{"compound": "dissociation of TeS2 into TeS and S in the gas phase", "method": "CCSD(T)//ωB97X-D3(BJ)", "remark": "not checked against measurements; spin-contaminated", "bond dissociation energy at 0 K [eV]": 2.51}
{"compound": "A15 AsV3", "system": "DFT-r2SCAN optimised crystal structure", "method": "r2SCAN + SOC", "mean Fermi velocity [×10⁵ m/s]": 2.62}
{"compound": "hydroxylated wurtzite ZnO(0001), with 5.6 bridging OH per nm²", "system": "reaction SiMe3(NMe2) → SiMe3* + NMe2* (SiMe3(NMe2) = (dimethylamino)trimethylsilane), 1.08 nm² cell, gas at 10 Pa", "method": "transition-state theory on optB88-vdW//r2SCAN+rVV10", "remark": "r2SCAN+rVV10 missed its lab check on sticking probabilities; includes a rearrangement of the surface; the polar slab has an unscreened field; the saddle may be that of another motion", "Arrhenius activation energy of the reaction from the adsorbed state (250 °C) [eV]": 0.51, "log10 of the rate constant of the reaction from the adsorbed state in s⁻¹ (250 °C)": 6.8, "log10 of the forward rate per site in s⁻¹, ignoring the reverse reaction (250 °C)": -0.4}
{"compound": "amorphous SiO2 with 4.1 OH per nm²", "system": "reaction O-[C3H9Si]* + Hf(NO3)4 → O-Hf(NO3)3* + [C3H9Si]NO3 at a full inhibitor layer of (dimethylamino)trimethylsilane (bound by SiMe3(NMe2) + H* → SiC3H9* + C2H7N; 2.8 per nm²), 1.45 nm² cell, gas at 10 Pa", "method": "transition-state theory on HSE06-D3(BJ)//r2SCAN+rVV10", "remark": "not checked against measurements; one patch of a glass that a learned potential made; the slab has a lower form; with estimated vibrations", "log10 of the net rate per site in s⁻¹, ignoring competing reactions (150 °C)": -23.4, "log10 of the net rate per site in s⁻¹, ignoring competing reactions (250 °C)": -19.4, "log10 of the net rate per site in s⁻¹, ignoring competing reactions (350 °C)": -16.7}
{"compound": "SiH2I2 + CH3OH → SiH2IOCH3 + HI TS (protolysis, gas phase)", "system": "along the singlet reaction coordinate", "method": "ωB97X-D3(BJ)", "Si-I distance (breaking bond) [Å]": 2.89, "Si-I Mayer bond order (breaking bond)": 0.56, "H-O distance (breaking bond) [Å]": 1.01, "H-O Mayer bond order (breaking bond)": 0.77, "Si-O distance (forming bond) [Å]": 1.82, "Si-O Mayer bond order (forming bond)": 0.72}
{"compound": "SiH3 on O/Mo(110) at an O precoverage of 8.0 atoms/nm²", "system": "cell cross-section 1.12 nm^2", "method": "rev-vdW-DF2", "remark": "this method missed its lab check on clean surfaces; the layer rearranges into a higher form than its reference, and a lower one may exist; an adsorbed state may be short-lived", "formation energy (against SiH4(g) and H2(g)) [eV]": -1.30, "change in adsorption energy from the clean surface (positive if weaker) [eV]": 0.81}
{"compound": "Si3N4 on Si(001)", "system": "N atom (bonded to 3 Si at 1.78 to 1.84 Å; 2.4 Å from the defect's centre; 2.5 Å into the amorphous Si3N4 from the interface) at an N vacancy (charge -1; 3.3 Å into the amorphous Si3N4 from the interface) in a stack", "method": "r2SCAN ΔSCF on HSE06 geometries", "remark": "atoms' shifts narrowly missed their lab check; one small model of the interface", "core-level N 1s binding-energy shift (relative to the same atom without the defect) [eV]": -1.85}
{"compound": "corundum (Al2O3)", "system": "point defect Y_Al, in the q = 0 charge state", "method": "r²SCAN", "Bader charge of O (mean over 3 atoms 2.1 Å from the defect's centre) [e]": -1.60, "Bader charge of O (mean over 3 atoms 2.3 Å from the defect's centre) [e]": -1.63, "Bader charge of Al (mean over 4 atoms 2.9 Å from the defect's centre) [e]": 2.51, "Bader charge of O (mean over 5 atoms 3.1 Å from the defect's centre) [e]": -1.68, "Bader charge of O (mean over 2 atoms 4.2 Å from the defect's centre) [e]": -1.67}
{"compound": "aqueous Ge-Si oxidation by CH3CO3H (SiGe cluster model: GeH(SiH3)F-SiH3)", "system": "3 extra explicit H2O, [etchant] = 1 M, multistep oxidation pathway", "method": "LC-ωPBE-D3(BJ)/SMD//B3LYP-D4", "remark": "this method missed its lab check; ωB97M-V's barriers for Ge and SiGe are far above those from measured etch rates", "Gibbs energy barrier at 25 °C (largest rise from the reactants or any minimum reached first) [kJ/mol]": 108.3, "log10 of the Eyring rate per bond in s⁻¹ (25 °C, 1 mol/L of etchant)": -6.2}
{"compound": "otherwise adsorbate-free Ge(001)-2×1 at −1.5% in-plane strain", "system": "reaction Cl* + H* → HCl(g) (recombinative desorption) at the two atoms of one dimer (Ge-Cl and Ge-H), periodic surface cell, 2.48 nm²", "method": "r2SCAN+rVV10", "remark": "not checked against measurements", "reaction energy (to the separated products) [eV]": 1.93, "reaction energy (to the adsorbed products, before desorption) [eV]": 1.61, "desorption energy of the gaseous product [eV]": 0.32}
{"compound": "LaPd2Si2", "space_group": "I4/mmm", "system": "r2SCAN structure", "method": "HSE", "mean Fermi velocity [×10⁵ m/s]": 8.25}
{"compound": "the gas-phase dissociative ionization e⁻ + Mg(tBu)Cl → MgCl⁺ + tBu + 2 e⁻", "method": "PBE0-D3(BJ)//ωB97X-D3(BJ)", "remark": "not checked against measurements", "thermochemical threshold energy at 0 K [eV]": 9.66}